Relaxed structures from a DFT study of these cases:
- RuO4 adsorbed on a full inhibitor layer of 1-octanethiol (bound by OctSH → C8H17S* + ½ H2; 6.1 per nm²) on bare Cu(111)
- the reaction RuO4 → RuO3* + O* at a full inhibitor layer of 1-octanethiol (bound by OctSH → C8H17S* + ½ H2; 6.1 per nm²) on bare Cu(111)
- the reaction [C8H17S]* + RuO4 → [C8H17S]ORuO3* at a full inhibitor layer of 1-octanethiol (bound by OctSH → C8H17S* + ½ H2; 6.1 per nm²) on bare Cu(111)
- RuO4 adsorbed on a full inhibitor layer of 1-octanethiol (bound by OctSH → C8H17S* + ½ H2; 6.1 per nm²), less one molecule per cell, on bare Cu(111)
- the reaction RuO4 → RuO3* + O* at a full inhibitor layer of 1-octanethiol (bound by OctSH → C8H17S* + ½ H2; 6.1 per nm²), less one molecule per cell, on bare Cu(111)

They can include metastable forms and reference structures, such as a clean host or a free molecule. Learned potentials proposed many of the starting structures, and made any amorphous part.

A slab (C72Cu108H153S9), relaxed in r2SCAN+rVV10 with the first 54 atoms held:
342
Lattice="13.0813 0 0 -6.5407 11.3288 0 0 0 32.5" pbc="T T F"
Cu 2.907 0 6
Cu 7.267 0 6
Cu 11.628 0 6
Cu 0.727 1.259 6
Cu 5.087 1.259 6
Cu 9.448 1.259 6
Cu -1.454 2.518 6
Cu 2.907 2.518 6
Cu 7.267 2.518 6
Cu 0.727 3.776 6
Cu 5.087 3.776 6
Cu 9.448 3.776 6
Cu -1.454 5.035 6
Cu 2.907 5.035 6
Cu 7.267 5.035 6
Cu -3.634 6.294 6
Cu 0.727 6.294 6
Cu 5.087 6.294 6
Cu -1.454 7.553 6
Cu 2.907 7.553 6
Cu 7.267 7.553 6
Cu -3.634 8.811 6
Cu 0.727 8.811 6
Cu 5.087 8.811 6
Cu -5.814 10.07 6
Cu -1.453 10.07 6
Cu 2.907 10.07 6
Cu 1.454 0 8.056
Cu 5.814 0 8.056
Cu 10.174 0 8.056
Cu -0.727 1.259 8.056
Cu 3.634 1.259 8.056
Cu 7.994 1.259 8.056
Cu 1.454 2.518 8.056
Cu 5.814 2.518 8.056
Cu 10.174 2.518 8.056
Cu -0.727 3.776 8.056
Cu 3.634 3.776 8.056
Cu 7.994 3.776 8.056
Cu -2.907 5.035 8.056
Cu 1.454 5.035 8.056
Cu 5.814 5.035 8.056
Cu -0.727 6.294 8.056
Cu 3.634 6.294 8.056
Cu 7.994 6.294 8.056
Cu -2.907 7.553 8.056
Cu 1.454 7.553 8.056
Cu 5.814 7.553 8.056
Cu -5.087 8.811 8.056
Cu -0.727 8.811 8.056
Cu 3.634 8.811 8.056
Cu -2.907 10.07 8.056
Cu 1.454 10.07 8.056
Cu 5.814 10.07 8.056
Cu 2.173 1.247 10.121
Cu 10.874 1.247 10.111
Cu 6.524 1.252 10.134
Cu 0.005 2.508 10.097
Cu 4.359 2.514 10.088
Cu 8.716 2.514 10.086
Cu 2.179 3.763 10.088
Cu 6.541 3.758 10.091
Cu 10.906 3.753 10.093
Cu -0.011 5.027 10.132
Cu 4.345 5.028 10.128
Cu 8.713 5.026 10.138
Cu -2.181 6.286 10.115
Cu 2.179 6.298 10.095
Cu 6.531 6.284 10.077
Cu 0.002 7.53 10.098
Cu 4.359 7.539 10.096
Cu 8.726 7.528 10.104
Cu -2.181 8.799 10.119
Cu 2.163 8.802 10.137
Cu 6.524 8.81 10.115
Cu -4.368 10.063 10.105
Cu 0.001 10.072 10.09
Cu 4.354 10.079 10.096
Cu -2.181 11.308 10.098
Cu 2.178 11.308 10.096
Cu 6.539 11.297 10.134
Cu 0.773 1.258 12.146
Cu 11.642 2.482 12.134
Cu 2.918 2.591 12.125
Cu 7.279 2.579 12.143
Cu 0.723 3.716 12.141
Cu 5.096 3.735 12.128
Cu 9.471 3.711 12.127
Cu 2.913 5.046 12.139
Cu 7.273 5.046 12.147
Cu 5.083 6.348 12.15
Cu 7.231 7.517 12.084
Cu -3.564 8.798 12.123
Cu 5.081 8.837 12.129
Cu -1.421 10.121 12.142
Cu -3.614 11.264 12.132
Cu 0.741 11.283 12.139
Cu 11.562 0.02 12.163
Cu 5.089 1.264 12.158
Cu 9.42 1.265 12.162
Cu -1.433 4.988 12.166
Cu -3.634 6.323 12.19
Cu 0.742 6.333 12.154
Cu -1.424 7.485 12.155
Cu 2.909 7.524 12.156
Cu 0.712 8.805 12.155
Cu -5.806 10.056 12.218
Cu 2.897 10.107 12.158
S 3.52 1.32 13.887
S 7.781 1.274 13.925
S -2.902 5.039 13.933
S 5.743 5.043 13.911
S 1.425 5.07 13.912
S -4.899 8.734 13.907
S 3.613 8.809 13.937
S -0.328 0.653 13.99
S -0.908 8.852 13.954
H 5.589 9.576 15.098
H 1.031 9.776 15.071
H 9.584 2.219 15.214
H -1.246 2.562 15.211
H 7.463 6.081 15.24
H 3.081 6.255 15.192
H 5.399 7.813 15.211
H -3.293 10.003 15.162
H 9.589 0.439 15.284
C 8.959 1.331 15.35
H 5.239 2.301 15.256
H 0.526 2.481 15.279
H 7.601 4.315 15.264
H 3.301 4.502 15.305
H -0.914 4.993 15.301
H -1.695 6.582 15.306
H 0.936 8.019 15.265
C 4.877 8.77 15.294
C 0.359 8.947 15.303
H 5.157 0.546 15.45
C 4.558 1.459 15.404
C -0.393 1.895 15.361
C 6.901 5.149 15.354
C 2.562 5.306 15.354
C -1.872 5.506 15.396
C -4.295 9.64 15.397
H -4.967 10.494 15.511
H -3.555 7.948 16.485
H 2.906 0.85 16.636
C 8.153 1.391 16.637
C 3.678 1.627 16.631
H 7.539 2.3 16.63
H 3.147 2.584 16.574
C 6.106 5.103 16.644
C 1.773 5.284 16.647
H 5.368 5.913 16.645
H 1.033 6.094 16.639
C -4.3 8.741 16.617
C 4.177 8.942 16.627
C -0.344 9.133 16.635
H 3.663 9.911 16.638
H -0.876 10.092 16.629
H 0.297 0.352 16.668
H 7.446 0.552 16.658
H 11.648 0.607 16.73
C -0.473 1.133 16.673
H 10.303 4.059 16.692
H 5.527 4.172 16.678
H 1.198 4.352 16.701
C -2.591 5.14 16.678
H 9.506 5.619 16.693
H 3.387 8.188 16.726
H 7.806 8.247 16.704
H -1.117 8.364 16.746
H 5.903 9.613 17.741
H 5.627 7.881 17.821
H 1.139 8.123 17.833
C 5.116 8.853 17.826
C 0.594 9.076 17.838
H 1.358 9.86 17.758
H -3.029 9.996 17.831
H 9.582 0.429 17.928
C 9.004 1.361 17.9
C 4.482 1.551 17.924
C -0.279 1.991 17.916
H 9.741 2.174 17.873
H 5.268 2.316 17.919
H 0.708 2.469 17.876
H -1.017 2.804 17.935
H 7.732 4.409 17.883
H 3.399 4.597 17.884
H -0.809 5.09 17.892
C 6.978 5.207 17.891
C 2.653 5.4 17.888
C -1.808 5.536 17.925
H 7.538 6.15 17.867
H 3.224 6.336 17.853
H -1.654 6.623 17.928
C -4.018 9.525 17.895
H 5.01 0.589 17.962
H -4.741 10.347 17.972
H 7.605 2.417 19.149
H -3.358 7.873 19.114
C 4.369 9.026 19.142
H 3.873 10.005 19.149
H 0.334 0.346 19.154
H 7.412 0.678 19.177
H 11.701 0.698 19.237
H 2.839 0.943 19.175
C -0.391 1.17 19.195
C 8.167 1.475 19.168
C 3.631 1.703 19.178
H 3.119 2.674 19.16
H 10.428 4.035 19.211
H 5.598 4.194 19.194
H 1.277 4.405 19.205
C -2.51 5.125 19.211
C 6.167 5.133 19.178
C 1.847 5.343 19.179
H 9.567 5.558 19.229
H 5.414 5.93 19.177
H 1.097 6.145 19.175
H 7.999 8.191 19.197
H 3.557 8.288 19.193
H -0.934 8.442 19.212
C -4.1 8.68 19.158
C -0.159 9.219 19.155
H -0.7 10.175 19.16
H 6.042 9.651 20.347
C 8.992 1.404 20.445
H 9.75 2.198 20.434
H 0.847 2.415 20.435
H 7.765 4.438 20.443
H 3.448 4.649 20.439
H -0.748 5.113 20.447
C 7.009 5.235 20.442
C 2.698 5.45 20.436
H 7.572 6.178 20.428
H 3.269 6.387 20.413
H 5.745 7.922 20.375
H 1.29 8.195 20.374
C 5.243 8.898 20.381
C 0.726 9.136 20.391
C -3.899 9.495 20.428
H 1.478 9.935 20.359
H -2.906 9.964 20.408
H -4.622 10.322 20.439
H 9.552 0.459 20.462
H 4.961 0.607 20.462
C 4.449 1.579 20.456
C -0.16 1.978 20.463
H 5.249 2.33 20.452
H -0.859 2.824 20.486
C -1.759 5.533 20.47
H -1.628 6.624 20.474
H 0.38 0.316 21.719
H 7.409 0.715 21.732
H 2.832 0.965 21.737
C -0.318 1.164 21.739
C 8.161 1.514 21.716
C 3.63 1.719 21.732
H 7.595 2.455 21.702
H 3.125 2.694 21.739
H 5.627 4.219 21.743
H 1.306 4.452 21.738
C 6.192 5.16 21.725
C 1.882 5.386 21.72
H 5.436 5.955 21.721
H 1.138 6.193 21.72
H -3.33 7.861 21.712
H 8.035 8.223 21.723
H 3.652 8.303 21.703
H -0.803 8.421 21.727
C -4.053 8.688 21.708
C 4.457 9.05 21.677
C -0.058 9.228 21.693
H 3.953 10.024 21.686
H -0.634 10.163 21.706
H 11.758 0.726 21.77
H 10.51 4.014 21.757
C -2.456 5.107 21.755
H 9.61 5.513 21.772
H 3.326 6.399 22.945
H 5.834 7.952 22.906
H 1.418 8.244 22.905
C 5.313 8.917 22.929
C 0.819 9.161 22.937
H 6.098 9.682 22.909
H 1.54 9.987 22.913
H -4.581 10.362 22.94
H 9.564 0.505 22.988
H 4.989 0.606 22.965
C 9.001 1.447 22.985
C 4.472 1.573 22.993
C -0.082 1.982 23.002
H 9.754 2.243 22.958
H 5.267 2.329 22.986
H 0.939 2.381 22.981
H -0.748 2.852 22.988
H 7.786 4.466 22.987
H 3.461 4.661 22.983
H -0.689 5.159 22.972
C 7.037 5.268 22.987
C -1.715 5.536 23.013
C 2.732 5.479 22.98
H 7.608 6.204 22.955
H -1.628 6.63 23.017
C -3.871 9.526 22.966
H -2.873 9.979 22.952
C 4.511 9.036 24.217
C 0.022 9.208 24.233
H 0.36 0.324 24.332
H 7.439 0.754 24.319
H 11.753 0.829 24.348
H 2.881 0.923 24.313
C -0.3 1.195 24.285
C 8.178 1.557 24.26
C 3.664 1.685 24.277
H 7.636 2.506 24.296
H 10.646 3.978 24.341
H 5.659 4.278 24.345
H 1.334 4.521 24.338
C -2.381 5.07 24.3
C 6.223 5.213 24.272
C 1.917 5.444 24.266
H 5.501 6.032 24.317
H 1.212 6.279 24.31
H -3.348 7.908 24.31
H 3.754 8.249 24.285
H 8.016 8.311 24.307
H -0.659 8.355 24.307
C -4.059 8.736 24.253
H 3.986 9.994 24.265
H -0.588 10.114 24.29
H 3.175 2.66 24.352
H 9.68 5.451 24.378
H 2.559 5.503 25.148
H 5.15 8.964 25.1
H 0.674 9.191 25.109
H -3.911 9.361 25.136
H 8.806 1.5 25.152
H 4.293 1.559 25.161
H -0.107 1.805 25.17
H 6.864 5.284 25.154
H -1.829 5.404 25.182

A slab (C72Cu108H153O4RuS9), relaxed in r2SCAN+rVV10 with the first 54 atoms held:
347
Lattice="13.0813 0 0 -6.5407 11.3288 0 0 0 35" pbc="T T F"
Cu 2.907 0 6
Cu 7.267 0 6
Cu 11.628 0 6
Cu 0.727 1.259 6
Cu 5.087 1.259 6
Cu 9.448 1.259 6
Cu -1.454 2.518 6
Cu 2.907 2.518 6
Cu 7.267 2.518 6
Cu 0.727 3.776 6
Cu 5.087 3.776 6
Cu 9.448 3.776 6
Cu -1.454 5.035 6
Cu 2.907 5.035 6
Cu 7.267 5.035 6
Cu -3.634 6.294 6
Cu 0.727 6.294 6
Cu 5.087 6.294 6
Cu -1.454 7.553 6
Cu 2.907 7.553 6
Cu 7.267 7.553 6
Cu -3.634 8.811 6
Cu 0.727 8.811 6
Cu 5.087 8.811 6
Cu -5.814 10.07 6
Cu -1.453 10.07 6
Cu 2.907 10.07 6
Cu 1.454 0 8.055
Cu 5.814 0 8.055
Cu 10.174 0 8.055
Cu -0.727 1.259 8.055
Cu 3.634 1.259 8.055
Cu 7.994 1.259 8.055
Cu 1.454 2.518 8.055
Cu 5.814 2.518 8.055
Cu 10.174 2.518 8.055
Cu -0.727 3.776 8.055
Cu 3.634 3.776 8.055
Cu 7.994 3.776 8.055
Cu -2.907 5.035 8.055
Cu 1.454 5.035 8.055
Cu 5.814 5.035 8.055
Cu -0.727 6.294 8.055
Cu 3.634 6.294 8.055
Cu 7.994 6.294 8.055
Cu -2.907 7.553 8.055
Cu 1.454 7.553 8.055
Cu 5.814 7.553 8.055
Cu -5.087 8.811 8.055
Cu -0.727 8.811 8.055
Cu 3.634 8.811 8.055
Cu -2.907 10.07 8.055
Cu 1.454 10.07 8.055
Cu 5.814 10.07 8.055
Cu 10.888 1.238 10.118
Cu 2.17 1.258 10.113
Cu -0.007 2.492 10.103
Cu 4.377 2.523 10.111
Cu 8.686 2.484 10.084
Cu 6.545 3.739 10.141
Cu -2.169 3.755 10.075
Cu 2.191 3.775 10.095
Cu 0.005 5.046 10.104
Cu 4.346 5.024 10.138
Cu 8.698 5.045 10.075
Cu -2.184 6.287 10.094
Cu 2.186 6.292 10.136
Cu 6.529 6.28 10.093
Cu 0.016 7.526 10.089
Cu 4.353 7.533 10.109
Cu 8.717 7.548 10.075
Cu -2.192 8.815 10.099
Cu 2.171 8.795 10.133
Cu 6.519 8.814 10.119
Cu -4.37 10.071 10.097
Cu 0.003 10.068 10.083
Cu 4.36 10.073 10.098
Cu -2.181 11.323 10.105
Cu 2.174 11.308 10.112
Cu 6.539 11.305 10.128
Cu 6.51 1.249 10.173
Cu 9.456 3.786 11.973
Cu 9.424 1.21 12.142
Cu 2.911 2.609 12.114
Cu 0.793 3.735 12.088
Cu -3.624 6.323 12.129
Cu -1.437 7.5 12.084
Cu 7.254 7.52 12.084
Cu -3.597 8.797 12.126
Cu 0.714 8.801 12.136
Cu -1.44 10.123 12.12
Cu 2.898 10.107 12.144
Cu -3.626 11.256 12.119
Cu 0.762 1.234 12.17
Cu 5.015 1.265 12.234
Cu 11.6 2.422 12.196
Cu 5.107 3.761 12.185
Cu -1.48 5.101 12.153
Cu 2.914 5.061 12.227
Cu 7.247 5.103 12.173
Cu 0.744 6.339 12.221
Cu 5.108 6.342 12.157
Cu 2.908 7.518 12.192
Cu 5.082 8.816 12.152
Cu -5.8 10.06 12.194
Cu 0.752 11.275 12.156
Cu 5.076 11.297 12.19
Cu 7.206 2.404 12.33
O -0.688 3.792 13.192
O 8.052 3.818 13.385
O 10.117 2.219 13.633
S 3.306 1.355 13.886
S -5.01 8.736 13.889
S -0.961 8.762 13.856
S 3.582 8.883 13.922
S -0.206 0.418 14.042
S 5.225 5.119 14.017
S 6.894 0.828 14.142
S 1.581 5.275 14.083
S -3.041 5.595 14.296
Ru 9.375 3.521 14.755
H -1.127 2.463 14.964
H 1.028 9.453 15.003
H 7.094 6.159 15.161
H 5.475 9.63 15.196
H -3.874 10.411 15.163
H 9.003 1.181 15.348
C -0.367 1.761 15.299
H 0.595 2.282 15.303
H 7.103 4.394 15.315
H -1.124 6.646 15.259
H 0.667 7.754 15.297
C 0.235 8.757 15.262
H 4.768 2.561 15.356
C 6.477 5.281 15.372
H 5.183 7.884 15.394
H -3.142 8.806 15.367
C 4.712 8.871 15.389
C -4.085 9.356 15.361
C 4.111 1.699 15.502
H 2.847 6.823 15.462
C 8.061 0.679 15.572
H -1.147 4.907 15.574
H 3.378 5.151 15.608
C -1.751 5.816 15.58
C 2.499 5.794 15.577
H 4.737 0.826 15.689
H 1.762 10.95 15.668
O 9.186 3.394 16.437
H -0.969 10.114 16.396
H 2.597 2.866 16.504
C -0.502 9.132 16.535
H 11.425 0.619 16.575
H 2.347 1.129 16.605
C 12.39 1.138 16.641
C 3.117 1.91 16.63
C -4.872 9.156 16.637
H 7.306 9.77 16.602
H 3.487 10.155 16.587
H 7.047 2.229 16.664
C 5.797 5.351 16.725
H 7.873 8.115 16.704
H -1.325 8.429 16.689
H 3.089 8.457 16.742
C 3.929 9.155 16.658
C 7.389 1.202 16.832
H 1.165 4.614 16.781
C 1.654 5.594 16.824
H 5.11 6.202 16.768
H 0.059 0.373 16.877
H 5.175 4.457 16.854
C -2.48 6.064 16.892
H 0.845 6.327 16.86
H -2.97 7.042 16.852
H 6.492 0.607 17.03
H 9.801 5.328 16.99
H -1.549 2.859 17.62
H 1.187 9.868 17.657
C -0.735 2.143 17.787
H 0.2 2.718 17.803
H 7.494 4.604 17.836
H 7.382 6.351 17.807
C 0.375 9.149 17.784
H -3.631 10.514 17.773
H 9.165 1.792 17.893
C 6.782 5.435 17.892
H 0.86 8.174 17.909
H -3.179 8.833 17.926
C 4.781 9.077 17.922
C -4.044 9.502 17.872
H 5.552 9.852 17.889
H 4.409 0.92 18.028
C 3.853 1.865 17.966
H 4.618 2.651 17.992
H 5.315 8.119 17.957
C 8.279 1.178 18.071
H 3.236 4.867 18.086
H -1.008 5.057 18.102
C 2.508 5.687 18.086
C -1.623 5.962 18.145
H 3.103 6.607 18.059
H -0.924 6.801 18.21
H 8.634 0.159 18.259
H -0.914 10.453 18.919
C -0.421 9.479 19.043
H 11.207 0.907 19.135
C 12.166 1.443 19.129
H 7.12 2.671 19.105
H 3.42 10.208 19.139
H -0.139 0.673 19.229
H 2.228 1.171 19.202
C 2.967 1.984 19.198
H 2.393 2.918 19.16
C 6.05 5.425 19.229
H 5.304 6.229 19.24
H 7.705 8.442 19.187
H 3.175 8.48 19.232
H -1.235 8.753 19.154
C 3.954 9.252 19.189
C -4.837 9.398 19.167
H -5.611 10.174 19.181
C 7.544 1.679 19.308
H 5.475 4.493 19.313
H -3.238 6.73 19.345
H 1.077 4.752 19.396
H 10.001 4.989 19.381
C 1.706 5.651 19.377
C -2.497 5.919 19.391
H 1.007 6.495 19.398
H 6.688 1.024 19.515
H 1.197 10.25 20.241
C -0.84 2.363 20.337
H 0.104 2.923 20.306
H -1.641 3.111 20.283
C 0.415 9.486 20.317
H 9.18 2.541 20.412
H 7.523 6.496 20.382
H 0.945 8.528 20.405
H -3.242 8.703 20.428
C -3.978 9.517 20.418
H 5.523 10.022 20.437
H -3.393 10.445 20.379
H 4.404 1.026 20.475
C 8.432 1.747 20.542
C 3.792 1.938 20.478
H 4.511 2.768 20.473
H 7.687 4.756 20.466
C 6.945 5.565 20.453
H 5.353 8.282 20.51
C 4.78 9.218 20.467
H 9.003 0.812 20.627
H 3.243 4.82 20.635
C 2.578 5.693 20.623
H 3.241 6.566 20.572
H -0.94 5.249 20.713
C -1.711 6.026 20.687
H -1.168 6.98 20.703
H -0.932 10.676 21.51
C -0.403 9.716 21.583
H -0.133 0.855 21.692
H 11.207 1.059 21.705
C -0.927 1.612 21.659
H 5.416 6.372 21.735
H 7.671 8.574 21.718
H -1.187 8.954 21.655
C 3.941 9.36 21.729
C -4.785 9.477 21.708
H -5.489 10.319 21.723
H 3.364 10.293 21.676
H 2.294 1.128 21.795
C 2.979 1.986 21.761
C 7.662 1.969 21.837
H 2.343 2.881 21.764
H 7.087 2.901 21.775
H 5.564 4.635 21.819
C 6.153 5.56 21.756
H 3.195 8.556 21.77
H 10.013 4.933 21.944
C 1.778 5.745 21.915
C -2.578 5.916 21.93
H -3.393 6.649 21.875
H 1.126 6.629 21.905
H 6.919 1.17 21.954
H 1.099 4.884 21.959
H 0.149 3.052 22.829
H -1.587 3.28 22.834
H 1.205 10.475 22.791
C -0.806 2.514 22.878
H 7.599 6.619 22.935
H -3.226 8.672 22.945
H 0.99 8.746 22.898
C 0.439 9.693 22.852
H -3.303 10.417 22.947
H 4.522 1.111 22.969
C 3.858 1.983 23.005
H 9.269 2.835 22.97
H 4.522 2.856 22.977
H 7.752 4.884 23.021
C 7.015 5.695 23.002
H 5.378 8.444 23.036
C 4.771 9.357 23.005
C -3.926 9.515 22.963
H 5.485 10.186 22.967
H 9.177 1.092 23.073
C 8.563 2.001 23.063
H 3.339 6.616 23.103
H 3.276 4.873 23.182
H -0.96 5.41 23.247
C 2.646 5.769 23.164
C -1.796 6.116 23.221
H -1.337 7.112 23.208
C -0.373 9.869 24.128
H -0.935 10.807 24.114
C -0.896 1.761 24.197
C -4.74 9.473 24.249
H -0.104 1.011 24.272
H 11.229 1.24 24.288
C 3.065 1.974 24.303
C 6.212 5.693 24.296
H 5.524 6.542 24.336
H 7.742 8.56 24.307
H -1.098 9.061 24.253
C 3.933 9.462 24.272
H -5.433 10.316 24.304
H 3.337 10.379 24.273
H 2.443 1.078 24.373
C 7.798 2.113 24.374
H 2.4 2.84 24.362
H 7.19 3.02 24.398
H 5.609 4.785 24.385
H 3.237 8.623 24.358
H 7.126 1.262 24.505
H 9.997 4.951 24.518
C 1.839 5.859 24.452
C -2.646 5.952 24.473
H -3.47 6.67 24.489
H 1.224 6.764 24.468
H 1.161 5.006 24.552
H 0.27 9.88 25.011
H -0.798 2.433 25.052
H -4.098 9.509 25.132
H 3.719 1.995 25.177
H 8.473 2.142 25.233
H 6.863 5.748 25.171
H 4.559 9.472 25.167
H 2.485 5.877 25.332
H -2.056 6.099 25.381
